DFT (LDA) run on tetragonal Al₂GeSe (I-42d, No. 122), ε_biax = +3% in the (001) plane, all other strains zero finished: strain-induced change in total energy = 16.94 meV atom⁻¹, average in-plane normal stress (+ tensile, − compressive) = 3.730 GPa
HLE16 run on tetragonal AlCs₂Cl₅ (I4mm, No. 107) (remark: doubtful) finished: harmonic average of the effective mass of holes over crystal directions = 5.100 m₀
PET-OMat-S (machine-learned potential) run on YRuRh2C (P4/mmm) (remark: without LO-TO splitting) finished: ω_max(Γ) = 388 1/cm
DFT-PBEsol run on orthorhombic In₃SbS₂ (Immm, No. 71), under 0.5 GPa finished: minimum optical phonon frequency ω_min at the Γ point (imaginary modes negative) = -28.36 1/cm
DFT-HSE06 run on hexagonal Hf₂YB₆ (P6/mmm, No. 191) finished: DOS near EF (about ±0.2 eV) = 0.137 states/eV per atom
PET-OMat-S (machine-learned potential) run on Al5P2As3 (I-4m2) finished: mean atomic volume = 22.4 Å^3/atom
DFT-PBEsol run on CsSnSb (R3m) finished: VRH shear modulus G = 13.58 GPa, isotropic Young's modulus in the Voigt–Reuss–Hill (VRH) scheme = 33.98 GPa, elastic stiffness constant C11 = 41.15 GPa, elastic stiffness constant C12 = 14.54 GPa, elastic stiffness constant C13 = 12.38 GPa
DFT-PBEsol run on rhombohedral ordered Zn₀.₅Hg₀.₅TiO₃ (R3, No. 146) finished: E_f = -2.20 eV per atom
PET-MAD-S 1.6 (machine-learned potential) run on ScGa2AlN4 (Cmmm), +3% biaxial strain in the (010) plane finished: mean atomic volume = 9.9 Å^3/atom
DFT-PBEsol run on orthorhombic SnPt₂Ca₂ (Immm, No. 71) finished: mean atomic volume = 22.1 Å^3/atom
DFT-r2SCAN run on SrMg4S5 (C2/m) finished: harmonic average of the effective mass of holes over crystal directions = 0.554 m₀
WC run on hexagonal V₂CGe (P6₃/mmc, No. 194) finished: DOS near EF (about ±0.2 eV) = 0.647 states/eV per atom